First-principles data

A Zn atom (neighbours O at 1.91, 1.92 and 1.98 Å; H at 1.75 Å; nearest metal Zn at 3.09 Å; 1.75 Å from the defect) at interstitial H (charge 0; as H on metal; nearest metals Zn at 1.7 Å, Zn at 1.8 Å, Ga at 3.1 Å, Zn at 3.4 Å and Ga at 3.6 Å) in amorphous InGaZnO4 of low density (5.53 g/cm³) was studied in r²SCAN (remark: a learned potential made the glass; the structure isn't a minimum in HSE06; this form is never the stable one in HSE06), where its s-channel spin population in the atom's projector augmented-wave sphere equals -0.005 electrons, its n_p↑ − n_p↓ within the atomic PAW sphere equals 0.020 electrons and its atomic d spin population ρ_d within the PAW radius equals 0.052 electrons.
An O atom (neighbours Ga at 1.85 Å (which has 4 O), Ga at 1.86 Å (3 O), Zn at 1.89 Å (4 O); 3.05 Å from the defect) at an O vacancy holding one H (charge 0; as H on metal; the missing O was bonded to 2 Ga and 2 Zn; nearest metals Zn at 1.8 Å, Zn at 2.2 Å, Ga at 2.7 Å, Ga at 3.1 Å and Ga at 3.4 Å) in amorphous In-Ga-Zn oxide (In:Ga:Zn = 1:3:6) was studied in LAK on r2SCAN geometries (remark: a learned potential made the glass; this form is never the stable one in HSE06), where its s-channel spin population in the atom's projector augmented-wave sphere equals 0.009 electrons and its n_p↑ − n_p↓ within the atomic PAW sphere equals 0.062 electrons.
A Ga atom (neighbours O at 1.84, 1.84, 1.85 and 1.85 Å; nearest metal Ga at 3.00 Å; 4.59 Å from the defect) at an O vacancy (charge +1; the missing O was bonded to 3 Ga; nearest metals Ga at 1.7 Å, Ga at 1.8 Å, Ga at 2.1 Å, Ga at 3.1 Å and Ga at 3.1 Å) in glassy Ga2O3 was studied in r²SCAN (remark: a learned potential made the glass; this form is never the stable one in HSE06), where its s-channel spin population in the atom's projector augmented-wave sphere equals 0.007 electrons, its n_p↑ − n_p↓ within the atomic PAW sphere equals 0.004 electrons and its atomic d spin population ρ_d within the PAW radius equals 0.001 electrons.
An In atom (neighbours O at 2.11, 2.15, 2.16 and 2.17 Å; nearest metal Zn at 3.00 Å; 1.97 Å from the defect) with the most spin in its sphere at an O vacancy (charge +1; the missing O was bonded to 2 In and 2 Zn; nearest metals In at 2.0 Å, Zn at 2.3 Å, Zn at 2.5 Å, In at 2.7 Å and Zn at 3.2 Å) in amorphous In-Zn oxide (In:Zn = 1:2) was studied in LAK on r2SCAN geometries (remark: a learned potential made the glass; it may ionize in a larger cell; this form is never the stable one in HSE06), where its s-channel spin population in the atom's projector augmented-wave sphere equals 0.066 electrons, its n_p↑ − n_p↓ within the atomic PAW sphere equals 0.066 electrons and its atomic d spin population ρ_d within the PAW radius equals 0.011 electrons.
An In atom (neighbours O at 2.08, 2.09, 2.15 and 2.17 Å; nearest metal Zn at 3.35 Å; 2.25 Å from the defect) at an O vacancy (charge +1; the missing O was bonded to 2 In and 2 Zn; nearest metals Zn at 1.7 Å, In at 2.3 Å, In at 2.8 Å, Zn at 3.1 Å and Ga at 3.1 Å) in amorphous In-Ga-Zn oxide (In:Ga:Zn = 1:1:2) was studied in LAK on r2SCAN geometries (remark: a learned potential made the glass; it may ionize in a larger cell; this form is never the stable one in HSE06), where its s-channel spin population in the atom's projector augmented-wave sphere equals 0.004 electrons, its n_p↑ − n_p↓ within the atomic PAW sphere equals 0.000 electrons and its atomic d spin population ρ_d within the PAW radius equals 0.000 electrons.
Within LAK on r2SCAN geometries, an In atom (neighbours O at 2.15, 2.15, 2.15, 2.16 and 2.17 Å; nearest metal Zn at 2.94 Å; 4.52 Å from the defect) at an O vacancy holding one H (charge 0; as H on metal; the missing O was bonded to 2 In and 1 Zn; nearest metals Zn at 1.8 Å, In at 2.1 Å, In at 2.4 Å, Zn at 2.9 Å and Ga at 3.6 Å) in amorphous 2:1:2 indium-gallium-zinc oxide (remark: a learned potential made the glass; this form is never the stable one in HSE06) is found to have a s-channel spin population in the atom's projector augmented-wave sphere of 0.001 electrons, a n_p↑ − n_p↓ within the atomic PAW sphere of 0.000 electrons and an atomic d spin population ρ_d within the PAW radius of 0.001 electrons.
Within LAK on r2SCAN geometries, an O atom (neighbours Ga at 1.81 Å (which has 4 O), Ga at 1.82 Å (3 O), Zn at 1.99 Å (5 O); 2.82 Å from the defect) at an O vacancy (charge +1; the missing O was bonded to 2 Ga and 1 Zn; nearest metals Ga at 1.8 Å, Ga at 1.9 Å, Zn at 2.7 Å, Ga at 3.5 Å and Zn at 3.6 Å) in amorphous In-Ga-Zn oxide (In:Ga:Zn = 1:3:2) (remark: a learned potential made the glass; this form is never the stable one in HSE06) is found to have a s-channel spin population in the atom's projector augmented-wave sphere of 0.004 electrons and a n_p↑ − n_p↓ within the atomic PAW sphere of 0.067 electrons.
A Ga atom (neighbours O at 1.80, 1.84 and 1.85 Å; nearest metal Zn at 2.76 Å; 1.69 Å from the defect) with the most spin in its sphere at an O vacancy (charge +1; the missing O was bonded to 1 In, 1 Ga and 2 Zn; nearest metals Ga at 1.7 Å, Zn at 2.3 Å, In at 2.4 Å, Zn at 2.5 Å and Zn at 3.3 Å) in amorphous 4:1:1 indium-gallium-zinc oxide was studied in LAK on r2SCAN geometries (remark: a learned potential made the glass; it may ionize in a larger cell; this form is never the stable one in HSE06), where its s-channel spin population in the atom's projector augmented-wave sphere equals 0.069 electrons, its n_p↑ − n_p↓ within the atomic PAW sphere equals 0.081 electrons and its atomic d spin population ρ_d within the PAW radius equals 0.010 electrons.
Within HSE06 on r2SCAN geometries, a Zn atom (neighbours O at 1.91, 1.92 and 2.00 Å; nearest metal Zn at 3.00 Å; 2.01 Å from the defect) at an O vacancy (charge +1; the missing O was bonded to 1 In and 3 Zn; nearest metals Zn at 1.9 Å, Zn at 2.0 Å, Zn at 2.4 Å, In at 2.6 Å and Zn at 3.1 Å) in amorphous oxide of In and Zn in the atomic ratio 1:3 (remark: a learned potential made the glass; it may ionize in a larger cell; this form is never the stable one in HSE06) is found to have a s-channel spin population in the atom's projector augmented-wave sphere of 0.034 electrons, a n_p↑ − n_p↓ within the atomic PAW sphere of 0.036 electrons and an atomic d spin population ρ_d within the PAW radius of 0.006 electrons.
A Zn atom (neighbours O at 1.90, 1.93 and 1.99 Å; H at 1.72 Å; nearest metal Zn at 3.17 Å; 1.72 Å from the defect) at interstitial H (charge 0; as H on metal; nearest metals Zn at 1.7 Å, Zn at 1.8 Å, Ga at 2.9 Å, In at 3.0 Å and Zn at 3.1 Å) in amorphous 5:1:6 indium-gallium-zinc oxide was studied in r²SCAN (remark: a learned potential made the glass; the structure isn't a minimum in HSE06; this form is never the stable one in HSE06), where its s-channel spin population in the atom's projector augmented-wave sphere equals -0.007 electrons, its n_p↑ − n_p↓ within the atomic PAW sphere equals 0.016 electrons and its atomic d spin population ρ_d within the PAW radius equals 0.047 electrons.
Within HSE06 on r2SCAN geometries, an O atom (neighbours Ga at 1.90 Å (which has 3 O), Zn at 1.97 Å (4 O), Zn at 2.02 Å (4 O), Zn at 2.05 Å (4 O); 2.77 Å from the defect) at an O vacancy (charge +1; the missing O was bonded to 1 Ga and 3 Zn; nearest metals Ga at 1.7 Å, Zn at 1.8 Å, Zn at 2.6 Å, Zn at 2.6 Å and Zn at 3.5 Å) in amorphous oxide of Ga and Zn in the atomic ratio 1:2 (remark: a learned potential made the glass; this form is never the stable one in HSE06) is found to have a s-channel spin population in the atom's projector augmented-wave sphere of 0.008 electrons and a n_p↑ − n_p↓ within the atomic PAW sphere of 0.058 electrons.
An O atom (neighbours Ga at 1.85 Å (which has 4 O), Zn at 1.96 Å (4 O), In at 2.07 Å (4 O); 3.66 Å from the defect) at an O vacancy holding one H (charge 0; as H on metal; the missing O was bonded to 3 In; nearest metals In at 2.0 Å, In at 2.3 Å, In at 2.5 Å, In at 3.0 Å and In at 3.5 Å) in amorphous In-Ga-Zn oxide (In:Ga:Zn = 3:2:1) was studied in r²SCAN (remark: a learned potential made the glass; it may ionize in a larger cell; this form is never the stable one in HSE06), where its s-channel spin population in the atom's projector augmented-wave sphere equals 0.007 electrons and its n_p↑ − n_p↓ within the atomic PAW sphere equals 0.061 electrons.
Within LAK on r2SCAN geometries, an O atom (neighbours Ga at 1.87 Å (which has 4 O), Ga at 1.91 Å (5 O), Ga at 1.92 Å (5 O); 2.34 Å from the defect) at interstitial H (charge 0; as H on metal; nearest metals Zn at 1.7 Å, Zn at 2.6 Å, Ga at 2.9 Å, Ga at 3.2 Å and Zn at 3.3 Å) in amorphous 1:2:1 indium-gallium-zinc oxide (remark: a learned potential made the glass; the structure isn't a minimum in HSE06; this form is never the stable one in HSE06) is found to have a s-channel spin population in the atom's projector augmented-wave sphere of 0.004 electrons and a n_p↑ − n_p↓ within the atomic PAW sphere of 0.049 electrons.
An In atom (neighbours O at 2.00, 2.07, 2.12, 2.16 and 2.39 Å; nearest metal In at 3.19 Å; 2.89 Å from the defect) at interstitial H (charge 0; as H on metal; nearest metals Ga at 1.9 Å, Zn at 2.6 Å, Ga at 2.7 Å, Ga at 2.8 Å and In at 2.9 Å) in amorphous 2:1:1 indium-gallium-zinc oxide was studied in r²SCAN (remark: a learned potential made the glass; this form is never the stable one in HSE06), where its s-channel spin population in the atom's projector augmented-wave sphere equals -0.001 electrons, its n_p↑ − n_p↓ within the atomic PAW sphere equals -0.002 electrons and its atomic d spin population ρ_d within the PAW radius equals 0.000 electrons.
Within LAK on r2SCAN geometries, a Zn atom (neighbours O at 1.82 and 1.97 Å; nearest metal Ga at 2.58 Å; 1.52 Å from the defect) with the most spin in its sphere at an O vacancy (charge +1; the missing O was bonded to 1 Ga and 2 Zn; nearest metals Zn at 1.5 Å, Ga at 2.0 Å, Zn at 2.8 Å, Ga at 3.0 Å and Zn at 3.1 Å) in amorphous oxide of Ga and Zn in the atomic ratio 2:1 (remark: a learned potential made the glass; this form is never the stable one in HSE06) is found to have a s-channel spin population in the atom's projector augmented-wave sphere of 0.089 electrons, a n_p↑ − n_p↓ within the atomic PAW sphere of 0.075 electrons and an atomic d spin population ρ_d within the PAW radius of 0.014 electrons.
An O atom (neighbours Ga at 1.85 Å (which has 3 O), Zn at 2.01 Å (4 O), Zn at 2.06 Å (4 O), Zn at 2.08 Å (4 O); 2.84 Å from the defect) at an O vacancy (charge +1; the missing O was bonded to 2 Ga and 1 Zn; nearest metals Ga at 1.6 Å, Ga at 1.9 Å, Zn at 2.2 Å, Zn at 3.0 Å and Zn at 3.4 Å) in amorphous oxide of Ga and Zn in the atomic ratio 1:5 was studied in HSE06 on r2SCAN geometries (remark: a learned potential made the glass; the structure isn't a minimum in HSE06; this form is never the stable one in HSE06), where its s-channel spin population in the atom's projector augmented-wave sphere equals 0.004 electrons and its n_p↑ − n_p↓ within the atomic PAW sphere equals 0.046 electrons.